First-principles data

r²SCAN + spin-orbit coupling predicts that p-type conduction in thortveitite-type indium germanate (C2/m) has a Seebeck coefficient at 600 K (doping 1e+18 per cm³) of 817 μV/K, a Seebeck coefficient at 600 K (doping 1e+19 per cm³) of 619 μV/K, a Seebeck coefficient at 600 K (doping 1e+20 per cm³) of 422 μV/K and a Seebeck coefficient at 600 K (doping 1e+21 per cm³) of 232 μV/K. r²SCAN + spin-orbit coupling predicts that electrons in CdZnSe2 (Cm) has a Seebeck coefficient at 600 K (doping 1e+18 per cm³) of -308 μV/K, a Seebeck coefficient at 600 K (doping 1e+19 per cm³) of -135 μV/K and a Seebeck coefficient at 600 K (doping 1e+20 per cm³) of -42 μV/K. r²SCAN + spin-orbit coupling predicts that p-type conduction in La2SnO5 (Pbam) has a Seebeck coefficient at 600 K (doping 1e+18 per cm³) of 740 μV/K, a Seebeck coefficient at 600 K (doping 1e+19 per cm³) of 541 μV/K, a Seebeck coefficient at 600 K (doping 1e+20 per cm³) of 345 μV/K and a Seebeck coefficient at 600 K (doping 1e+21 per cm³) of 160 μV/K. r²SCAN + spin-orbit coupling gives p-type conduction in α-samarium metaborate a Seebeck coefficient at 600 K (doping 1e+18 per cm³) of 748 μV/K, a Seebeck coefficient at 600 K (doping 1e+19 per cm³) of 550 μV/K, a Seebeck coefficient at 600 K (doping 1e+20 per cm³) of 353 μV/K and a Seebeck coefficient at 600 K (doping 1e+21 per cm³) of 167 μV/K. HSE06 + spin-orbit coupling predicts that n-type carriers in orthorhombic dicalcium stannide has a Seebeck coefficient at 600 K (doping 1e+18 per cm³) of -268 μV/K, a Seebeck coefficient at 600 K (doping 1e+19 per cm³) of -370 μV/K, a Seebeck coefficient at 600 K (doping 1e+20 per cm³) of -200 μV/K and a Seebeck coefficient at 600 K (doping 1e+21 per cm³) of -74 μV/K. r²SCAN + spin-orbit coupling predicts that electrons in SrYCuSe3 (Cmcm) has a Seebeck coefficient at 600 K (doping 1e+18 per cm³) of -540 μV/K, a Seebeck coefficient at 600 K (doping 1e+19 per cm³) of -343 μV/K, a Seebeck coefficient at 600 K (doping 1e+20 per cm³) of -160 μV/K and a Seebeck coefficient at 600 K (doping 1e+21 per cm³) of -48 μV/K. HSE06 + spin-orbit coupling predicts that p-type conduction in melilite-type barium magnesium disilicate (remark: The holes are so heavy that they may hop rather than move in bands, which the calculation assumes) has a Seebeck coefficient at 600 K (doping 1e+18 per cm³) of 823 μV/K, a Seebeck coefficient at 600 K (doping 1e+19 per cm³) of 624 μV/K, a Seebeck coefficient at 600 K (doping 1e+20 per cm³) of 426 μV/K and a Seebeck coefficient at 600 K (doping 1e+21 per cm³) of 227 μV/K. HSE06 + spin-orbit coupling gives electrons in GeTe (Pnma) a Seebeck coefficient at 600 K (doping 1e+18 per cm³) of -425 μV/K, a Seebeck coefficient at 600 K (doping 1e+19 per cm³) of -330 μV/K, a Seebeck coefficient at 600 K (doping 1e+20 per cm³) of -144 μV/K and a Seebeck coefficient at 600 K (doping 1e+21 per cm³) of -59 μV/K. HSE06 + spin-orbit coupling gives electrons in ScInO3 (P63/mmc) a Seebeck coefficient at 600 K (doping 1e+18 per cm³) of -438 μV/K, a Seebeck coefficient at 600 K (doping 1e+19 per cm³) of -245 μV/K and a Seebeck coefficient at 600 K (doping 1e+20 per cm³) of -91 μV/K. HSE06 + spin-orbit coupling gives n-type carriers in copper(I) tetrachloroaluminate (CuAlCl4) (P-42c) a Seebeck coefficient at 600 K (doping 1e+18 per cm³) of -470 μV/K, a Seebeck coefficient at 600 K (doping 1e+19 per cm³) of -275 μV/K and a Seebeck coefficient at 600 K (doping 1e+20 per cm³) of -108 μV/K. HSE06 + spin-orbit coupling predicts that holes in CuBS2 (I-42d) has a Seebeck coefficient at 600 K (doping 1e+18 per cm³) of 666 μV/K, a Seebeck coefficient at 600 K (doping 1e+19 per cm³) of 470 μV/K, a Seebeck coefficient at 600 K (doping 1e+20 per cm³) of 290 μV/K and a Seebeck coefficient at 600 K (doping 1e+21 per cm³) of 156 μV/K. r²SCAN + spin-orbit coupling gives n-type carriers in ZrSnTe4 (Cmc2_1) (remark: The undoped crystal's own electrons and holes change the coefficient by 10 μV/K or more up to 10¹⁹ per cm³ at 600 K and up to 10²⁰ at 900 K, and the second set's often at heavier doping and lower temperature too. Those values, of which some even have their sign reversed, hang on the gap, and on giving electrons and holes the same relaxation time. r2SCAN usually makes a gap too narrow. HSE06 gives these bands a gap of 0.50 eV) a Seebeck coefficient at 600 K (doping 1e+18 per cm³) of -45 μV/K, a Seebeck coefficient at 600 K (doping 1e+19 per cm³) of -303 μV/K, a Seebeck coefficient at 600 K (doping 1e+20 per cm³) of -203 μV/K and a Seebeck coefficient at 600 K (doping 1e+21 per cm³) of -63 μV/K.